Calculated properties

Na2LiBiO4 [Fmmm] | mBJ | median of the energy distribution of optical transitions 6.580 eV
cubic ordered MgTe0.25Se0.75 [Pm-3m] | M06-SX | median of the energy distribution of optical transitions 6.447 eV
triclinic GaAlSbAs [P1] | HSE06 hybrid DFT | median of the energy distribution of optical transitions 4.309 eV
trigonal Ba3As2S8 [P-3m1] | PBE0-1/3 | median of the energy distribution of optical transitions 8.761 eV
rhombohedral CdSnO3 [R-3c] | HSE06 hybrid DFT | median of the energy distribution of optical transitions 10.22 eV
rhombohedral Ag6AsPO8 [R3] | DFT (PBEsol) | median of the energy distribution of optical transitions 5.741 eV | Ag3PO4–Ag3AsO4 mixing energy (R3c endmembers as reference) 2.247 meV per atom | hole conductivity effective mass (directional harmonic mean) 2.646 m_0
monoclinic LaLuW3O12 [Cc] | LAK | median of the energy distribution of optical transitions 8.646 eV
trigonal FrLi3S2 [P-3m1] | HSE06 hybrid DFT | median of the energy distribution of optical transitions 7.535 eV
orthorhombic NbO2I [Pnma] | rev-vdW-DF2 | median of the energy distribution of optical transitions 4.305 eV
triclinic YBi2ScO6 [P1] | LAK | median of the energy distribution of optical transitions 6.801 eV
KAu2AsSe4 [I222] | PBE0 | median of the energy distribution of optical transitions 5.925 eV
Sc2In3AlN6 [P31m] | MN15-L | median of the energy distribution of optical transitions 6.285 eV
MgP4 [P21/c] | DFT (PBEsol) | median of the energy distribution of optical transitions 4.101 eV
MgTe [Fm-3m] | MS1 | median of the energy distribution of optical transitions 4.715 eV
CaPbMoO5 [Imm2] | HSE06 hybrid DFT | median of the energy distribution of optical transitions 7.807 eV
monoclinic Mg4SnSe3Te2 [Cm] | DFT (PBEsol) | median of the energy distribution of optical transitions 3.698 eV